First-principles data

## (0001)-oriented β-Si3N4 with surface concentrations of 6.0 × 10¹⁴ NH2/cm² and 6.0 × 10¹⁴ NH/cm², C atom (in a molecule with no bond to the surface; bonded to 3 H and C) of intact adsorbed BuOH, at a coverage of 0.67/nm²
PBEsol ΔSCF on r²SCAN+rVV10 geometries results
remark: not checked against measurements
core-level C 1s binding-energy shift (relative to C bonded to 3 H and C in gaseous BuOH): -1.29 eV

## α-quartz SiO2 (space group P3221), Mg on Si's site next to S on O's site, charge +1, spin 1/2, about C1 symmetry, nucleus: O with 1 Si at 1.59 Å and 1 Mg at 1.86 Å, 2.53 Å from the atom with the most spin
PBEsol on HSE06 geometries results
remark: this charge is never the stable one
¹⁷O hyperfine coupling (A_xx + A_yy + A_zz)/3: -39.6 MHz
A_dip(¹⁷O) (A∥ = A_iso + 2A_dip): -22.3 MHz
nuclear quadrupole coupling constant of ¹⁷O: 2.63 MHz
∫(ρ↑ − ρ↓) dV over the atom's Voronoi cell: 0.145 electrons

## HfZrO4 (space group Pc), F on O's site next to Ga on Hf's site, polar orthorhombic phase, Hf and Zr in alternate (001) planes, charge -1, spin 1/2, on the O site with 2 Hf and 1 Zr at a mean 2.11 Å, about C1 symmetry, nucleus: Ga with 3 O at 1.97 to 2.00 Å, part of the defect and with the most spin
DD-PBE0 on HSE06 geometries results
remark: this charge is never the stable one; the isotropic part lacks core polarization
isotropic hyperfine parameter a(⁶⁹Ga): 7447 MHz
Ga-69 dipolar hyperfine constant A_dip (A∥ = A_iso + 2A_dip): 43.8 MHz

## reaction Ir(hfac)(CO)2* → Ir(CO)2* + hfac* on Ir(111) precovered with 5.0 O per nm², 1.61 nm² cell, hfac: hexafluoroacetylacetonate
RPBE//rev-vdW-DF2 results
remark: the barrier may be far too high, as the path may not begin at the reactant's lowest pose; DFT didn't follow the whole path; the clean surface's value is doubtful
transition-state energy relative to that on the clean surface, both referenced to the gas phase: 1.21 eV

## wurtzite AlN (space group P63mc), Li on Al's site next to Y on Al's site, charge -1, spin 1/2, about Cs symmetry, nucleus: N with 2 Al at 1.84 Å, 1 Y at 2.16 Å and 1 Li at 2.18 Å, with the most spin
hybrid DFT (HSE06) results
a_iso(¹⁴N): 25.9 MHz
dipolar hyperfine coupling T of ¹⁴N (A∥ = A_iso + 2T): 33.0 MHz
¹⁴N nuclear quadrupole coupling constant: 5.84 MHz
EFG asymmetry parameter η: 0.29
∫(ρ↑ − ρ↓) dV over the atom's Voronoi cell: 0.720 electrons
integrated s spin density inside the atomic PAW sphere: 0.018 electrons

## amorphous indium gallium oxide with an atomic In:Ga ratio of 1:2, O vacancy holding one H (charge 0; as H on metal; the missing O was bonded to 1 In and 2 Ga; nearest metals Ga at 1.8 Å, Ga at 1.9 Å, In at 2.5 Å, In at 3.3 Å and Ga at 3.4 Å)
DFT (r2SCAN) results
remark: not checked against measurements; a learned potential made the glass; this form is never the stable one in HSE06
rms width of the whole ESR spectrum from In, Ga and H hyperfine coupling: 115.2 mT
rms width of the whole ESR spectrum from In, Ga and H hyperfine coupling with the dominant nucleus omitted: 70.6 mT
spin participation ratio (as a fraction of a cell of about 180 atoms): 0.041

## sapphire (alumina), Zr_Al-Cl_O associate, q = 0, S = 1, approximate C1 symmetry
hybrid DFT (HSE06) results
remark: the ground state is unsure
N↑ − N↓ summed over all Al atoms: 0.10 electrons
N↑ − N↓ summed over all Cl atoms: 0.13 electrons
N↑ − N↓ summed over all O atoms: 0.49 electrons
N↑ − N↓ summed over all Zr atoms: 1.28 electrons

## ZrO2(-111) (monoclinic, clean surface), surface O atom (bonded to 2 Zr, and to Zr of the adsorbate; 0.1 Å above the adsorbate-free surface's top heavy atom) beside intact adsorbed Zr(NEtMe)4, at a coverage of 0.75/nm²
r²SCAN ΔSCF on r²SCAN+rVV10 geometries results
remark: its lab check passed, but had no case like this
O 1s core-level binding energy (CLBE, from the surface's pre-adsorption vacuum level, aligned to one measured peak): 534.56 eV
O 1s relative binding energy (substrate line set to zero): -0.59 eV
initial-state component of the O 1s binding energy shift with respect to the substrate line: -0.58 eV
ΔBE_final(O 1s) vs. substrate peak: -0.01 eV